Simulation summary

Crystal  System  Functional  Remark  Additional specific resistance due to the solute [fΩ m²]  Specific resistance [fΩ m²]  ⟨R⟩, average electron reflection probability [%]  Landauer conductance per unit area [×10¹⁵ S/m²]
H at the Σ17 (410)[001] symmetric tilt grain boundary in fcc Cu  interstitial, 3.79 solute atoms per nm²  PBEsol + Landauer transport  the same calculation in r2SCAN missed its lab check on pure metals' clean boundaries; may not be converged  0.067  0.195  18.2  0.9323
O solute at the Σ9 (221)[1-10] STGB in bcc Mo  interstitial, 3.36 solute atoms per nm²  LAK + Landauer transport  the same calculation in r2SCAN missed its lab check on pure metals' clean boundaries; may not be converged  0.244  1.19  57.7  0.4858